DFT results

formula; space group; system; functional; remark; result
Ti on W's site beside O on Se's site in free-standing monolayer 2H-WSe2; -; -; HSE06; "depends on the cell's size; such values missed their lab check"; "transition level ε(0/1+) measured from the VBM -0.14 eV; transition level ε(0/1+) measured down from the CBM 2.22 eV; (+1/0) charge transition level relative to the vacuum level -5.62 eV"
wurtzite ZnO alloyed with Li and Sc at 25% and 25% of the cation sites, respectively; -; 0 GPa, Zn24Li12Sc12O48 quasirandom supercell, single configuration; LDA; the same calculation in r2SCAN+rVV10 missed its lab check; "ion-clamped dielectric constant perpendicular to c 4.11; ε∞ (E ∥ c) 4.22"
bare (001) surface of C54-TiSi2; -; "F atom (bonded to C; F-C 1.30 Å) of intact adsorbed hexafluorobutadiene, adsorbed at a surface density of 0.64 × 10¹⁴ per cm²"; r2SCAN+rVV10; "the thin slab distorts; the surface is metastable, as it has a lower form; at best metastable, as a reacted form is lower"; height above the topmost non-hydrogen atom of the adsorbate-free surface 4.4 Å
Ta substituting for one Si atom at a depth of 6.1 Å in Si-terminated CoSi2(111); -; -; rev-vdW-DF2; "this method missed its lab check on pure metals; the thin clean slab is slightly more stable with its upper planes slid"; Ta_Si defect formation energy with chemical potentials from solid Ta and solid Si 0.51 eV
antipolar Pbca Hf0.5Zr0.5O2 co-doped with 6.25% Al and 3.12% Ce on the cation sublattice and charge-compensated by 1.56% vacancies on the O sublattice; -; 0 GPa, Zr15Hf14Al2CeO63 quasirandom supercell, single configuration; r2SCAN+rVV10; -; "Q_Bader(Al), mean 2.60 e; Q_Bader(Hf), mean 2.72 e; Q_Bader(Zr), mean 2.69 e; Q_Bader(Ce), mean 2.37 e; Q_Bader(O), mean -1.36 e"
YAG (YAG); Ia-3d; N dopant on an O site (N_O); r2SCAN; the spin is unsure; "number of unpaired electrons (q = +5) 0.0; number of unpaired electrons (q = +4) 1; number of unpaired electrons (q = +1) 2; number of unpaired electrons (q = 0) 1; number of unpaired electrons (q = -1) 0.0; N site-projected magnetic moment inside the PAW augmentation sphere, defect charge +4 0.50 μB"
CHICO* + O* -> CICO* + OH* on Ru (0001); -; -; RPBE//rev-vdW-DF2; not checked against measurements; surface reaction energy ΔE, each adsorbate in its own cell 3.41 eV
amorphous multicomponent oxide with In, Ga and Zn cations in a mole ratio of 2:1:1; -; "O atom (bonded to 2 In and 1 Ga; to 2 In and 2 Ga without the defect; 2.60 Å from the defect) at an O vacancy holding two H (charge 0; as two H on metals; the missing O was bonded to 1 In, 1 Ga and 1 Zn; nearest metals Zn at 1.5 Å, Ga at 2.0 Å, In at 2.2 Å, Ga at 2.8 Å and Zn at 3.7 Å)"; r2SCAN; "not checked against measurements; a learned potential made the glass; with the core hole its sign may differ"; "ΔEB(O 1s, initial state) with respect to the pristine-film O average -0.16 eV; defect-induced initial-state shift in the O 1s binding energy of the same atom -0.05 eV"
Hf2Si2O5N2 glass; -; reaction Si-N + NH3 → Si-NH2 + H-N of one molecule with one Si-N bond, at one 1.69 Å bond picked as typical, with the attacked Si bonded to 2 O and 2 N, and the leaving N to 3 Si at angles of 120° and 151° to the bond, at the transition state; r2SCAN+rVV10; "a learned potential made the glass; other bonds change too; the attacked bond doesn't fully break"; "Bader atomic charge Q of the attacked silicon centre 3.13 e; net Bader charge on the departing N -2.14 e; QTAIM charge of the molecule's N atom -1.53 e; Bader charge on the transferred H atom 0.49 e"
F-segregated Mo(110)/3C-SiC(111) coincidence interface, Si-terminated; -; 1 solute per 0.84 nm², 6:5 surface unit cell match, twist angle 19.5°, SiC strain 2.3% and 0.2%; PBEsol; "the same calculation in r2SCAN missed its lab check; an idealized interface, with no sites tried inside the SiC"; solute-induced change in the work of separation per solute atom in the Rice-Wang model, solute on the Mo side after fracture (negative = embrittling) -3.55 eV
underdense amorphous InGaZnO4 of density 5.24 g/cm³; -; "H atom (neighbours Ga at 1.69 Å (which has 4 O), Ga at 1.85 Å (4 O); nearest O at 2.60 and 2.79 Å) at an O vacancy holding two H (charge +2; as one H on metal and a hydroxyl; the missing O was bonded to 2 Ga and 1 Zn; nearest metals Ga at 1.9 Å, Ga at 1.9 Å, Zn at 2.6 Å, In at 3.6 Å and Ga at 3.8 Å)"; HSE06 on r2SCAN geometries; "such values missed their lab check, which had only other elements; a learned potential made the glass"; "²H QCC (C_Q) 0.076 MHz; ηQ 0.10"
single Cr atom on suspended graphene with a hexavacancy (one C6 ring missing) whose 6 rim atoms are each saturated with one H; -; activated state for permeation through the membrane; r2SCAN+rVV10; -; "out-of-plane distance from the center plane of the sheet 0.72 Å; Bader charge on the Cr atom 0.92 e; Hirshfeld atomic spin moment, Cr 3.61 μB; total magnetization 4 μB; shortest Cr–H distance d_min 1.65 Å; shortest Cr–C distance d_min 1.98 Å"
Pd2Si (palladium silicide); P-62m; N interstitial (N_i), minimum-energy position, CN = 2 (N–Si), via dissociation of NH3 into dissolved N and free H2; r2SCAN; not checked against measurements; "energy of solution ΔE_sol (ZPE not included) 2.94 eV; heat of solution with zero-point correction 2.49 eV"
amorphous TiO2 with 4.1 OH per nm²; -; "reaction Ru(tmm)(CO)3 → Ru(tmm)(CO)2* + CO (Ru(tmm)(CO)3 = tricarbonyl(trimethylenemethane)ruthenium) at a full inhibitor layer of acetylacetone (enol) (bound by Hacac + OH* → C5H7O2* + H2O; 2.0 per nm²), less one molecule per cell,, 1.46 nm² cell, gas at 10 Pa"; transition-state theory on HSE06-D3(BJ)//r2SCAN+rVV10; "not checked against measurements; one patch of a glass that a learned potential made; with estimated vibrations"; "Ea for desorption of the gaseous product (Arrhenius, 250 °C) 0.29 eV; log10(k_des/s⁻¹) of the gaseous product at 250 °C 11.5"
Si3N4 (silicon nitride); P6_3/m; structure type β-Si3N4, tensile axis ∥ [2-1-10], other σij = 0; r2SCAN; -; frequency of the softest non-translational phonon mode in a small supercell under 20% tensile strain (negative values denote imaginary modes) 4.92 THz
P-doped silica glass (PSG, atomic P/Si = 1/8, Si32P4O74 supercell); -; one Xe atom, at the bottleneck of one simulation cell, centered 2.83 Å from the nearest atom of the unperturbed glass, shortest guest–host contact Xe···O 3.06 Å; r2SCAN+rVV10; "not checked against measurements; the glass is a bond-switching model; bonds of the glass change; the gas only turns or shifts at the saddle; counted from a lower form of the glass"; "permeation barrier (highest point on the lowest-barrier path through the glass, relative to the free gas) 2.00 eV; diffusion activation energy ED (maximum along the most favourable pathway through the glass, measured from the most stable site) 2.10 eV; ZPE correction to the activation energy of permeation 0.01 eV"
dissociative (e,2e) reaction of gas-phase WF4Cl2 leading to neutral WF3Cl2 and the F⁺ ion; -; -; r2SCAN-D4//ωB97X-D3(BJ); not checked against measurements; 0 K thermochemical threshold energy 22.28 eV
HfZrO4; Pc; interstitial O next to interstitial O, polar orthorhombic phase, Hf and Zr in alternate (001) planes, charge 0, on the O site with 2 Zr at 2.04 to 2.16 Å and 1 Hf at 2.13 Å, atom: Hf with 8 O at 2.04 to 2.66 Å, 2.7 Å from the defect; PBEsol ΔSCF on r2SCAN geometries; "such values missed their lab check, which had only other elements; the frozen core may make Hf's shifts 10 to 20% too large"; Hf 4f core-level binding energy shift from the defect-free crystal 0.04 eV
gas-phase reaction MgCl → Mg + Cl; -; -; ωB97M-V//PBE0-D3(BJ); not checked against measurements; "reaction enthalpy for bond cleavage at 298 K 299.9 kJ/mol; ΔGr at 298 K and 1 bar 276 kJ/mol; ΔGr at 500 K and 1 bar 259 kJ/mol; ΔGr at 700 K and 1 bar 242 kJ/mol"
Ni(CH2CHCH2)(CH2CHCH)* → Ni(CH2CHCH2)* + CH2CHCH* on Ni-terminated δ-Ni2Si(100) (b < a < c); -; -; rev-vdW-DF2; this method puts whole depositions too far uphill; surface reaction energy ΔE, each adsorbate in its own cell 0.01 eV
interstitial Sc in amorphous Si3N4; -; defect charge 0, energetically preferred site of each cell, arithmetic mean over cells; r2SCAN; "not checked against measurements; a learned potential made the glass; the guest binds to a flaw of the glass in some cells; charge or spin leaves the guest in some cells; the glass settled further in some cells"; "heat of solution relative to bulk Sc -1.42 eV; solution energy relative to a free Sc atom -5.43 eV"
the transition state of the gas-phase reaction HfCp2Cl2 + Si(OH)3(Si(OH)3) → Hf(Si(OH)3)Cp2Cl + SiCl(OH)3; -; "singlet path; second reactant: a molecular model of an oxygen vacancy, which is an Si-Si bond; surface modeled: silica"; ωB97X-D3(BJ); another of the model's groups binds in the highest saddle, which may lie too low; "interatomic distance R(Hf-Cl) of the cleaving bond 4.57 Å; Hf–Cl Mayer BO (bond being broken) 0.00; Si–Si distance of the bond being broken 2.87 Å; Mayer bond order (MBO) of the Si–Si bond being broken 0.41; bond-forming Hf···Si distance 3.28 Å; Mayer bond order (MBO) of the Hf–Si bond being formed 0.19"
the reaction Cu(CH3NC(CH3)NCH2)* → Cu* + CH3NC(CH3)NCH2* on Al-terminated θ-CuAl2(001); -; -; harmonic transition-state theory on optB88-vdW//rev-vdW-DF2; "the same calculation in rev-vdW-DF2 missed its lab check on barriers; the surface itself rearranges; no saddle, as the path falls straight to the products"; common logarithm of the rate constant of the back reaction in s⁻¹ per site, at 300 °C and unit coverages 8.4
V7Al45; C2/m; -; rev-vdW-DF2; -; formation energy -0.2 eV atom⁻¹